crystal, symmetry, case, method, DOS near E_F (about ±0.2 eV) [states/eV per atom]
NbW2Mo4, Fmmm, "(110) surface, 3.9 Å film", HSE06, 0.638
PoSe₃, "Im3̄m, #229", "(001) surface plane, d_slab = 14.7 Å", WC, 0.599
V₄Al₃, "I4/mmm, #139", -, r2SCAN+rVV10, 0.538
Ti₈ZnSb₂, "C2/m, #12", "(100) surface plane, d_slab = 13.5 Å", r2SCAN, 1.108
Zr₂NiCu, "P2₁/m, #11", "(001) surface plane, d_slab = 11.9 Å", HSE06, 0.588
HfCoSi, "P4/nmm, #129", "(100) surface plane, d_slab = 11.1 Å", HSE06, 0.335
Ti₃Cu₂Ga, "P4/mmm, #123", "(101) surface plane, d_slab = 10.8 Å", HSE12s, 0.792
Y₂Ni₆B, "Fm3̄m, #225", "(111) surface plane, d_slab = 4.5 Å", r2SCAN, 0.505
TiIr₂In, "P4/mmm, #123", "(110) surface plane, d_slab = 6.3 Å", PBEsol, 0.887
SrYPt₂P₂, "P3̄m1, #164", "(112̄0) surface plane, d_slab = 8.2 Å", r2SCAN, 0.533
Sc₃SbSe₂, "C2/c, #15", "(010) surface plane, d_slab = 17.6 Å", vdW-DF3-opt1, 0.613
HfPtNiZn, "I4̄m2, #119", "(100) surface plane, d_slab = 5.9 Å", PBEsol, 0.724
Y₃Ag₃Si₂Ge, "P6̄2m, #189", "(101̄0) surface plane, d_slab = 18.1 Å", HSE06, 0.108
In₅PAs₄, "I4/mmm, #139", "(100) surface plane, d_slab = 4.0 Å", HSE06, 0.199
NiCuAl3, -, "(11-20) film, about 8 Å thick, with Mg for the outermost Al", HSE06, 0.339
VMo₄, "C2/m, #12", "(010) surface plane, d_slab = 4.4 Å", r2SCAN+SOC, 1.130